Calculated properties

α-quartz SiO2 in P3221, As on Si's site next to P on Si's site, charge +1, spin 1/2, about C1 symmetry
functional: HSE06
remark: this charge is never the stable one
total arsenic spin population: 0.39 electrons
total oxygen spin population: 0.59 electrons
total phosphorus spin population: 0.01 electrons
total silicon spin population: 0.01 electrons

beta-Ga2O3 in C2/m, No. 12, O_i-O_i associate, charge +1, spin 1/2, about C1 symmetry, nucleus: O with 1 O at 1.31 Å and 1 Ga at 2.02 Å, part of the defect and with the most spin
functional: PBEsol on HSE06 geometries
remark: this charge is never the stable one
isotropic part of the ¹⁷O hyperfine tensor: -23.4 MHz
anisotropic ¹⁷O hyperfine coupling constant b (A∥ = a + 2b): -77.0 MHz
¹⁷O quadrupole coupling constant: 13.3 MHz
atomic spin population (Voronoi partitioning): 0.440 electrons

clean (001) surface of monoclinic HfO2, ordered monolayer of the carboxylic acid C5H10O2 (R-COOH → RCOO* + H*, R = butyl, H* on a surface anion), Γ = 3.79 molecules nm⁻², 1/cell
functional: r²SCAN+rVV10 on rev-vdW-DF2 geometries
remark: not checked against measurements; includes a rearrangement of the surface
monolayer formation energy per molecule from the uncoated substrate and the vapor (negative values favorable): -2.94 eV

wurtzite GaN with Zn on 33.3% of the cation sites and Ta on 16.7% of the cation sites, stress-free, one quasi-random Ga24Zn16Ta8N48 cell, lowest unconstrained path found for polarization reversal in 48 formula units
functional: r²SCAN+rVV10
remark: not checked against measurements
activation barrier for ferroelectric switching: 57.8 meV per formula unit